Simulation summary

DFT-r2SCAN predicts that the dilute limit of Ag doping in epsilon-Fe2N-type W2C has an enthalpy of solution of Ag of 2.41 eV, a ΔH_sol(Ag) at saturation of 2.41 eV and an Ag solute misfit volume ΔV of 3.2 Å³.

DFT-r2SCAN gives the dilute limit of Ag doping in HfTa5C5 [C2/m] an enthalpy of solution of Ag of 2.94 eV, a ΔH_sol(Ag) at saturation of 2.94 eV and an Ag solute misfit volume ΔV of 3.7 Å³.

DFT-r2SCAN predicts that the dilute limit of Ag doping in α-Zr5Si4 has an enthalpy of solution of Ag of 1.13 eV, a ΔH_sol(Ag) at saturation of 1.13 eV and an Ag solute misfit volume ΔV of -5.1 Å³.

DFT-r2SCAN predicts that the dilute limit of Ag doping in Ti8C2N [C2/m] has an enthalpy of solution of Ag of 2.11 eV, a ΔH_sol(Ag) at saturation of 2.24 eV and an Ag solute misfit volume ΔV of 0.2 Å³.

DFT-r2SCAN gives a dilute Ag solute in V3SiC [Cmcm] an enthalpy of solution of Ag of 1.59 eV, a ΔH_sol(Ag) at saturation of 1.59 eV and an Ag solute misfit volume ΔV of 6.3 Å³.

DFT-r2SCAN gives the dilute limit of Ag doping in Ir2Si [Pnma] an enthalpy of solution of Ag of 1.25 eV, a ΔH_sol(Ag) at saturation of 1.25 eV and an Ag solute misfit volume ΔV of 3.3 Å³.

DFT-r2SCAN predicts that a dilute Ag solute in β-WB [Cmcm] has an enthalpy of solution of Ag of 2.71 eV, a ΔH_sol(Ag) at saturation of 2.71 eV and an Ag solute misfit volume ΔV of 2.4 Å³.

DFT-r2SCAN predicts that a dilute Ag solute in Mo3B2 [P4/mbm] has an enthalpy of solution of Ag of 1.84 eV, a ΔH_sol(Ag) at saturation of 1.84 eV and an Ag solute misfit volume ΔV of 1.0 Å³.

DFT-r2SCAN gives the dilute limit of Ag doping in HfTa5C6 [C2/m] an enthalpy of solution of Ag of 4.21 eV, a ΔH_sol(Ag) at saturation of 4.21 eV and an Ag solute misfit volume ΔV of 1.8 Å³.

DFT-r2SCAN predicts that the dilute limit of Ag doping in MnCo8 [I4/mmm] has an enthalpy of solution of Ag of 1.17 eV, a ΔH_sol(Ag) at saturation of 1.17 eV and an Ag solute misfit volume ΔV of 3.3 Å³.

DFT-r2SCAN predicts that the dilute limit of Ag doping in Hf5N2 [C2/c] has an enthalpy of solution of Ag of 2.14 eV, a ΔH_sol(Ag) at saturation of 2.24 eV and an Ag solute misfit volume ΔV of -2.0 Å³.

DFT-r2SCAN predicts that the dilute limit of Ag doping in Ti8C2N3 [C2/m] has an enthalpy of solution of Ag of 2.08 eV, a ΔH_sol(Ag) at saturation of 2.08 eV and an Ag solute misfit volume ΔV of 3.0 Å³.

DFT-r2SCAN predicts that a dilute Ag solute in FeCo4 [I4/m] has an enthalpy of solution of Ag of 1.52 eV, a ΔH_sol(Ag) at saturation of 1.52 eV and an Ag solute misfit volume ΔV of 6.1 Å³.